With DFT (PBEsol), we obtain for a (010) slab of monoclinic Ag-Cu-Al compound AgCuAl (P21/m, #11) (6.6 Å film) (remark: doubtful) an average DOS within approximately ±0.2 eV of the Fermi level of 0.396 states/eV per atom.

With r2SCAN meta-GGA, we obtain for TiTa2W2Mo4 (C2/m) an average DOS within approximately ±0.2 eV of the Fermi level of 0.541 states/eV per atom.

Calculations on a (100) slab of tetragonal titanium platinum silicide (Ti2PtSi2) (P4/mbm, #127) (9.3 Å film) with r2SCAN meta-GGA yield an average DOS within approximately ±0.2 eV of the Fermi level of 0.741 states/eV per atom.

Calculations on a (10-10) thin film of yttrium niobium boride (YNb2B6) (about 14 Å thick ({11-20} on the underlying hexagonal axes), with Ta for the outermost Nb) with HSE06 hybrid DFT yield an average DOS within approximately ±0.2 eV of the Fermi level of 0.149 states/eV per atom.

With r2SCAN meta-GGA, we obtain for a (110) slab of tetragonal Zr-Ru-Pd compound Zr2RuPd (P4/mmm, #123) (6.8 Å film) an average DOS within approximately ±0.2 eV of the Fermi level of 0.682 states/eV per atom.

Calculations on a (100) thin film of Ta-Nb-Al compound Ta2NbAl2 (about 14 Å thick (on the ordered crystal's own axes), with Ga for the outermost Al) with HSE06 hybrid DFT yield an average DOS within approximately ±0.2 eV of the Fermi level of 0.447 states/eV per atom.

Calculations on a (10-10) slab of trigonal Co-Ag compound Co2Ag (P-3m1, #164) (9.1 Å film) with DFT-LDA yield an average DOS within approximately ±0.2 eV of the Fermi level of 1.073 states/eV per atom, a spin polarization near EF of -65.30 % and a largest local spin magnetic moment μ_spin of 1.739 μ_B.

Calculations on hexagonal Mn4AlC2As (P-6m2, #187) with HISS yield an average DOS within approximately ±0.2 eV of the Fermi level of 0.245 states/eV per atom, a spin polarization near EF of 5.73 % and a largest local spin magnetic moment μ_spin of 3.085 μ_B.

Calculations on the (100) surface of Sc2Cu2Zn3 (C2/m) (12.5 Å film) with vdW-DF3-opt1 yield an average DOS within approximately ±0.2 eV of the Fermi level of 0.756 states/eV per atom.

Calculations on orthorhombic Pd-Cu-Zn compound Pd3CuZn (Cmcm, #63) with r²SCAN+SOC (remark: doubtful) yield an average DOS within approximately ±0.2 eV of the Fermi level of 0.385 states/eV per atom.

With PBEsol+D3(BJ), we obtain for tetragonal rubidium copper chloride (RbCuCl3) (I4/mcm, #140) an average DOS within approximately ±0.2 eV of the Fermi level of 0.190 states/eV per atom.

With mTASK, we obtain for the (110) surface of YAgCuIn (F-43m) (7.1 Å film) an average DOS within approximately ±0.2 eV of the Fermi level of 0.567 states/eV per atom.